{"formula": "gaseous NbCl5(OH2)", "case": "name: aquapentachloroniobium", "xc": "ωB97X-D3(BJ)", "zero-point energy [eV]": 0.884}
{"formula": "gaseous TaF5(C2H4)", "case": "name: (ethylene)pentafluorotantalum", "xc": "ωB97X-D3(BJ)", "zero-point energy [eV]": 1.780}
{"formula": "gaseous GeHI2⁻", "case": "singlet, anion of: diiodogermyl radical", "xc": "ωB97X-D3(BJ)", "zero-point energy [eV]": 0.224}
{"formula": "gaseous Ni(EtCp)H", "case": "name: (ethylcyclopentadienyl)hydridonickel", "xc": "ωB97X-D3(BJ)", "zero-point energy [eV]": 4.002}